First-principles data

We ran DFT-HSE06 on magnesium substituting for aluminum adjacent to yttrium substituting for aluminum (MgAl–YAl) in 2H-AlN (charge +1, spin 1, about C1 symmetry, nucleus: N with 2 Al at 1.88 to 1.91 Å, 1 Mg at 2.10 Å and 1 Y at 2.19 Å, with the most spin) and found that its smallest-magnitude principal value of the ¹⁴N hyperfine tensor is -2.32 MHz, its principal component of A(¹⁴N) with the second-largest magnitude is -4.63 MHz, its principal ¹⁴N hyperfine coupling constant of largest magnitude is 45.9 MHz and its core-polarization contribution to the ¹⁴N isotropic hyperfine coupling constant is -17.5 MHz.